Computed values

[optB88-vdW//r2SCAN+rVV10] Si(100)-(2×1):NH2,H (one pair per dimer, NH2 confined to one side of the dimer row), reaction Si-H* + Ru(tmm)(CO)3 → Si-Ru(CO)3(tmm·H)* (Ru(tmm)(CO)3 = tricarbonyl(trimethylenemethane)ruthenium) at a full inhibitor layer of butanethiol (bound by BuSH + NH2* → C4H9S* + NH3; 3.4 per nm²), in-plane cell area 1.18 nm² (remark: not checked against measurements; an unconfirmed saddle): transition-state energy (relative to the separated reactants) = 1.04 eV, activation barrier (from the adsorbed state) = 1.65 eV, shift of the transition-state energy by the inhibitor (inhibited less uninhibited surface, each at its best site) = -0.09 eV
[optB88-vdW//r2SCAN+rVV10] amorphous Al2O3 surface bearing 7.2 OH groups per nm², reaction C4H7O2* + H2 → nPrCOOH + H* at a full inhibitor layer of butanoic acid (bound by nPrCOOH + OH* → C4H7O2* + H2O; 4.5 per nm²), in-plane cell area 1.11 nm² (remark: r2SCAN+rVV10 missed its lab check on layers' densities and losses; a higher saddle may lie on the way; one patch of a glass that a learned potential made; the reference surface relaxed to a lower form; the slab has a lower form): activation barrier (from the adsorbed state) = 2.05 eV, transition-state energy (relative to the separated reactants) = 1.94 eV
[r2SCAN+rVV10] disordered RuO2 layer on Ru(0001), with 3.8 OH per nm² (a model of ruthenium's native oxide), reaction Ru(chd)(CO)3 → RuC9H8O3* (in which its C bonds to the surface's O; Ru(chd)(CO)3 = tricarbonyl(1,3-cyclohexadiene)ruthenium), 1.57 nm² cell (remark: one patch of a glass that a learned potential made): Bader charge of the reacting Ru atom at the transition state = 0.96 e, Bader charge of the reacting C atom at the transition state = 1.06 e
[r2SCAN+rVV10] a-Si2N2O with NH2, OH and NH surface densities of 1.7, 3.4 and 3.4 nm⁻², reaction Mo(PhEt)2 → Mo(PhEt)* + PhEt (Mo(PhEt)2 = bis(ethylbenzene)molybdenum), in-plane cell area 1.18 nm² (remark: not checked against measurements; a structure isn't fully relaxed; its edge-sharing tetrahedra may be unusually reactive; one patch of a glass that a learned potential made; the slab has a lower form): reaction energy (from the separated reactants to the separated products) = 1.48 eV
[HSE06-D3(BJ)//r2SCAN+rVV10] amorphous TiO2 surface bearing 4.1 OH groups per nm², reaction Ru(acac)2(CO)2 → RuC12H14O6* (in which its C bonds to the surface's O; Ru(acac)2(CO)2 = bis(acetylacetonato)dicarbonylruthenium), in-plane cell area 1.46 nm² (remark: not checked against measurements; one patch of a glass that a learned potential made): reaction energy (from the separated reactants to the adsorbed products) = -0.74 eV
[transition-state theory on r2SCAN+rVV10] Cu (111), bare, HfCl4 adsorbed on a full inhibitor layer of phenol (bound by phenol → C6H5O* + ½ H2; 4.7 per nm²), surface cell area 1.48 nm², p = 10 Pa (remark: not checked against measurements; with estimated vibrations): log10 of the equilibrium fractional coverage by the intact molecule, ignoring reactions (250 °C) = -9.7
[rev-vdW-DF2//r2SCAN+rVV10] amorphous SiO2 surface bearing 4.1 OH groups per nm², reaction O-[C3H9Si]* + Mn(iPr-amd)2 → O-Mn(iPr-amd)* + [C3H9Si]iPr-amd (Mn(iPr-amd)2 = bis(N,N'-diisopropylacetamidinato)manganese) at a full inhibitor layer of (dimethylamino)trimethylsilane (bound by SiMe3(NMe2) + H* → SiC3H9* + C2H7N; 2.8 per nm²), in-plane cell area 1.45 nm² (remark: not checked against measurements; one patch of a glass that a learned potential made; the slab has a lower form): reaction energy (from the separated reactants to the adsorbed products) = 1.52 eV, reaction energy (from the separated reactants to the separated products) = 0.70 eV
[transition-state theory on optB88-vdW//r2SCAN+rVV10] 4H-SiC(0001) slab with every top-layer silicon atom terminated by one OH group, reaction Mo(PhEt)2 → Mo(PhEt)* + PhEt (Mo(PhEt)2 = bis(ethylbenzene)molybdenum), surface cell area 0.98 nm², p = 10 Pa (remark: r2SCAN+rVV10 missed its lab check on sticking probabilities; a lower path may exist; crowded by its periodic images; on the hexagonally stacked one of this polytype's two terraces; the path was followed in a higher electronic state; the saddle covers only part of the step; the saddle may be that of another motion): log10 of the reverse rate constant in s⁻¹ (250 °C) = 3.3, log10 of the reaction probability per collision (250 °C) = -16.1
[r2SCAN+rVV10] bare TiSi2(001) in the C54 phase, reaction [C2H5O]* + Hf(NMe2)4 → NMe2* + [C2H5O]Hf(NMe2)3 (Hf(NMe2)4 = tetrakis(dimethylamido)hafnium) at a full inhibitor layer of ethanol (bound by EtOH → C2H5O* + H*; 5.1 per nm²), in-plane cell area 1.57 nm² (remark: not checked against measurements; a surface atom is drawn up, over an unknown barrier; from a constrained structure, not a true saddle; includes a rearrangement of the surface; the slab has a lower form; the top may be a constrained point on the way into the layer): transition-state energy (relative to the separated reactants) = 0.38 eV
[rev-vdW-DF2//r2SCAN+rVV10] W (110), bare, tris(tert-butoxy)(hydroxy)silane adsorbed on a full inhibitor layer of aniline (bound by aniline → C6H6N* + ½ H2; 2.7 per nm²), less one molecule per cell,, in-plane cell area 1.48 nm² (remark: not checked against measurements): molecular adsorption energy (negative if bound) = -1.34 eV
[transition-state theory on ωB97M-V//r2SCAN+rVV10] hydroxylated hexagonal La2O3(0001) (10.0 OH/nm²), reaction O-H* + Hf(NMe2)4 → O-Hf(NMe2)3* + HNMe2 (Hf(NMe2)4 = tetrakis(dimethylamido)hafnium) at a full inhibitor layer of aniline (bound by aniline + OH* → C6H6N* + H2O; 3.3 per nm²), less one molecule per cell,, surface cell area 1.20 nm², p = 10 Pa (remark: not checked against measurements; the slab has a lower form; the surface has many forms, and lower ones may exist; with estimated vibrations): log10 of the net rate per site in s⁻¹, ignoring competing reactions (150 °C) = -6.8, log10 of the net rate per site in s⁻¹, ignoring competing reactions (250 °C) = -6.6, log10 of the net rate per site in s⁻¹, ignoring competing reactions (350 °C) = -6.5
[rev-vdW-DF2//r2SCAN+rVV10] amorphous Ta2O5 with 4.7 OH nm⁻² after the reaction O-H* + MoOF4 → O-MoOF3* + HF, reaction MoOF3* + H2 → MoHOF2* + HF, in-plane cell area 1.27 nm² (remark: not checked against measurements; an unconfirmed saddle; one patch of a glass that a learned potential made; the precursor's own reaction is doubtful; the slab has a lower form): activation barrier (from the adsorbed state) = 1.25 eV, transition-state energy (relative to the separated reactants) = 1.19 eV
[transition-state theory on r2SCAN+rVV10] H-passivated Ge(100)-2×1 with each dimer atom bonded to one H, reaction PH2(tBu) → PH(tBu)* + H* (PH2(tBu) = (tert-butyl)phosphine), surface cell area 1.28 nm², p = 10 Pa (remark: this method missed its lab check on sticking probabilities; the product can fall back, so it assumes a further step that takes 1 s): log10 of the net rate per site in s⁻¹, ignoring competing reactions (150 °C) = -9.8, log10 of the net rate per site in s⁻¹, ignoring competing reactions (250 °C) = -10.3, log10 of the net rate per site in s⁻¹, ignoring competing reactions (350 °C) = -10.8, log10 of the net rate per site in s⁻¹, ignoring competing reactions (450 °C) = -11.1
[transition-state theory on optB88-vdW//r2SCAN+rVV10] bare Pt(111), tetrakis(dimethylamido)hafnium adsorbed on a full inhibitor layer of pyridine (bound by pyridine → C5H4N* + ½ H2; 4.2 per nm²), 1.67 nm² cell (remark: not checked against measurements; with estimated vibrations): log10 of the rate constant of molecular desorption in s⁻¹ (150 °C) = 10.1, log10 of the rate constant of molecular desorption in s⁻¹ (250 °C) = 11.8, log10 of the rate constant of molecular desorption in s⁻¹ (350 °C) = 13.0
[r2SCAN+rVV10] a-Si3N4 with 4.3 NH2/nm² and 4.3 NH/nm², tetrakis(dimethylamido)hafnium adsorbed on a full inhibitor layer of pinacolborane (bound by HBpin + H* → BC6H12O2* + H2; 1.7 per nm²), in-plane cell area 1.16 nm² (remark: one patch of a glass that a learned potential made; the slab has a lower form): shortest distance from the molecule's Hf to an inhibitor's H = 3.26 Å, height of the precursor's Hf above the undisturbed layer's top heavy atom = 0.3 Å, net Bader charge of the adsorbed molecule = 0.02 e
[rev-vdW-DF2//r2SCAN+rVV10] (0001)-oriented wurtzite ZnO with a hydroxyl-terminated surface carrying 5.6 bridged OH groups/nm², reaction MoO2Cl2 → MoO2Cl* + Cl* at a full inhibitor layer of aniline (bound by aniline + OH* → C6H6N* + H2O; 4.9 per nm²), less one molecule per cell,, in-plane cell area 1.44 nm² (remark: not checked against measurements; in the adsorbed product the ligand only bridges to the surface; other bonds change too; the polar slab has an unscreened field): reaction energy (from the separated reactants to the adsorbed products) = -1.18 eV